Calculations on SiH3CH3 adsorbed on Co/Si-terminated CoSi(100) precovered with 4.3 PF3 per nm² (1.17 nm² cell) with rev-vdW-DF2 yield a shortest Si–Co bond length between adsorbate and surface of 2.51 angstrom, a shortest H–Co bond length between adsorbate and surface of 1.55 angstrom, an intramolecular C–H bond length of the adsorbed species of 1.10 angstrom, an intramolecular C–Si bond length of the adsorbed species of 1.88 angstrom and a length of the longest Si-H bond within the adsorbed species of 1.67 angstrom.